Al3NO3 (R-3m) by HSE06@PBE → calculated bandgap energy 5.78 eV
tetragonal SiS2, +1.6% (001) biaxial strain by GW (G0W0 from PBE) → calculated bandgap energy 4.73 eV
PtSeS (P3m1), +3% equibiaxial strain in (0001), other strain components zero by rev-vdW-DF2 → calculated bandgap energy 0.00 eV
Ni3Sn2Bi2 (C2/m), -3% equibiaxial strain in (010), other strain components zero by PBEsol → calculated bandgap energy 0.00 eV